Calculated properties

formula; symmetry; system; theory; remark; isotropic ⁷⁵As hyperfine coupling a [MHz]; axial ⁷⁵As hyperfine coupling b (A∥ = a + 2b) [MHz]
zinc-blende GaAs; F-43m; Ga on As's site, charge -1, spin 1/2, about C3v symmetry, nucleus: As with 4 Ga at 2.45 to 2.46 Å, 8.09 Å from the atom with the most spin, mean of 3 alike; DD-PBE0 on HSE06 geometries; the isotropic part lacks core polarization; 11.3; 6.06
monoclinic hafnium(IV) oxide; #14; point defect As_{O}, charge +2, spin 1/2, on the O site with 3 Hf at a mean 2.08 Å, about C1 symmetry, nucleus: As with 1 O at 1.91 Å and 3 Hf at 2.56 to 2.83 Å, part of the defect and with the most spin; DD-PBE0 on HSE06 geometries; "this charge is never the stable one; the isotropic part lacks core polarization"; 174; 211
monoclinic zirconium(IV) oxide; -; point defect As_{Zr}, charge 0, spin 1/2, about C1 symmetry, nucleus: As with 4 O at 1.78 to 2.15 Å, part of the defect and with the most spin; DD-PBE0 on HSE06 geometries; "this charge is never the stable one; the isotropic part lacks core polarization"; 4651; 92.4